Simulation summary

| Compound | Case | Theory | Remark | Trap energy ET − EV for the -1/-2 transition, with respect to the Al₀.₂₅Ga₀.₇₅N valence band [eV] |
|---|---|---|---|---|
| Sb-for-Si substitution at a Si dangling bond with three N back-bonds near the interface of Si₃N₄ on polar Al₀.₂₅Ga₀.₇₅N surfaces | 5.1 Å into the amorphous Si3N4 from interface 2, the N face, (000-1), of Al0.25Ga0.75N against Si3N4 | HSE06 | one site in one model; this method missed its lab check | 3.58 |